Within r²SCAN, orthorhombic KNbS3 (Amm2, no. 38) (ε_[001] = -3.6%, uniaxial) (remark: doubtful: it relaxed to a cell whose proportions differ from the given one's by over 8%) is found to have a calculated minimum direct energy gap of 1.367 eV.